Calculations on the reaction N-TaCl4* + H → N-TaCl3* + HCl (ligand's removal by a hydrogen atom; following N-H* + TaCl5 → N-TaCl4* + HCl; the grafted Ta is bonded to one N of the surface) on θ-TaN(0001), with a full layer of NH in the places of the next N (0.89 nm² cell) with RPBE//r²SCAN+rVV10 (remark: not checked against measurements; a structure isn't fully relaxed; its electronic state is in doubt; other bonds change too) yield an activation energy of the reverse reaction starting from the adsorbed products of 2.97 eV.
Calculations on an H interstitial defect near the HfO2–GaN(0001) interface (depth 2.5 Å in GaN from interface 1 between Ga-face (0001) GaN and HfO2, coordinated by 1 N at q = +1, by 3 Ga at q = -1) with HSE06 (remark: one site in one model; one charge is only metastable; this method missed its lab check; includes rebonding) yield a vertical charge transition level above the GaN VBM (charge 0 → +1) of -0.01 eV, an E_rel (q: 0 → +1, after the vertical transition) of 3.80 eV and a 1D configuration coordinate offset ΔQ, charge states +1/0 of 3.3 amu^½ Å.